Computed values

crystal  symmetry  functional  formation enthalpy [eV per atom]  experiment
CaNi  R-3m, no. 166  r2SCAN  -0.1  -
BeSiP2  I-42d  r2SCAN+rVV10  -0.5  -
chalcopyrite CuInTe2  -  HSE06  -0.4  formation enthalpy = -107.1 kJ/mol
Ac2SnTe  I41/amd  r2SCAN  -1.4  -